| Crystal | Case | Functional | Remark | Arrhenius activation energy of molecular desorption at 250 °C [eV] | log10 of the rate constant for non-dissociative desorption in s⁻¹ at 150 °C | log10 of the rate constant for non-dissociative desorption in s⁻¹ at 250 °C | log10 of the rate constant for non-dissociative desorption in s⁻¹ at 350 °C | log10 of the rate constant for non-dissociative desorption in s⁻¹ at 450 °C |
|---|---|---|---|---|---|---|---|---|
| HfO2 (amorphous, 6.7 surface F per nm²) | aniline adsorbed, 1.19 nm² cell | transition-state theory on rev-vdW-DF2//r2SCAN+rVV10 | not checked against measurements; includes a rearrangement of the surface; one patch of a glass that a learned potential made; the slab has a lower form | 1.22 | 3.0 | 5.8 | 7.6 | 9.0 |